Simulation summary

ordered Mg0.25Cd0.75S0.5Te0.5(11-20) slab (R3m), 8.7 Å thick film / PET-OMAD-S (machine-learned potential) / surface formation energy 0.27 J/m2
Ru2CSi(100) slab (P2_1), 13.2 Å thick film / GGA-PBE (remark: doubtful: it includes the strain energy of another functional's geometry) / surface formation energy 1.94 J/m2
La2Ni2In(100) slab (P4/mbm), 11.3 Å thick film / LDA (remark: doubtful: it includes the strain energy of another functional's geometry) / surface formation energy 1.31 J/m2
CdO (Fm-3m), (001) surface, 11.8 Å film / SevenNet-0 (machine-learned potential) / surface formation energy 0.52 J/m2 [experiment: CdO (Fm-3m): mean surface energy 0.5 J/m² (rough surface enthalpy from heat of dissolution of powder, heat of solution calorimetry)]